DFT results

1. a-InGaZnO₄ obtained at a quenching rate of 3 K ps⁻¹, Zn atom (bonded to 4 O; 3.72 Å from the defect) at an O vacancy (charge 0; the missing O was bonded to 2 Ga and 2 Zn; nearest metals Ga at 1.5 Å, Zn at 1.8 Å, Zn at 1.9 Å, Ga at 2.4 Å and Zn at 3.5 Å): LAK on r2SCAN geometries (remark: such values missed their lab check; a learned potential made the glass) ⁶⁷Zn quadrupole coupling constant (C_Q) 15.0 MHz
2. a-InGaZnO (In:Ga:Zn = 1:3:6), O atom (neighbours Ga at 1.87 Å (which has 4 O), Zn at 1.94 Å (4 O), In at 2.12 Å (5 O)), defect-free, quenched sample 1, 1 eV broadening, energy scale calibrated to ZnO's measured peak: LAK with a full core hole on r2SCAN geometries (remark: such values missed their lab check; a learned potential made the glass) O K-edge XANES onset energy at σ = 0.25 Mb 531.50 eV, spectral centroid Ec of the oxygen K-edge absorption in the range 528 to 548 eV 538.73 eV, O K-edge XAS peak position (1st of 3 peaks) 533.7 eV, O K-edge XAS peak position (peak 2 of 3) 538.9 eV, O K-edge photoabsorption peak location (no. 3 of 3) 543.9 eV
3. model 4 of SiO₂ on polar 4H-SiC surfaces, Si atom (bonded to 3 O at 1.61 to 1.67 Å and 1 C at 1.85 Å; 0.9 Å into the amorphous SiO2 from the interface at the C face (000-1) of 4H-SiC) in a stack: HSE06 (remark: one small model of the interface) q_IAO(Si) in the ground state 1.64 e
4. V_O with NH added, near the amorphous Al₂O₃/amorphous InGaZnO₄ interface, 0.7 Å into the amorphous InGaZnO4 from interface 2: HISS (remark: one site in one model; a metastable level in HSE06; the glass itself may hold the carrier; the passivant doesn't stay bonded at the defect; includes a wider rearrangement of the stack; the same calculation in HSE06 missed its lab check) ε(+2/+1) − E_VBM, a-InGaZnO₄ 2.64 eV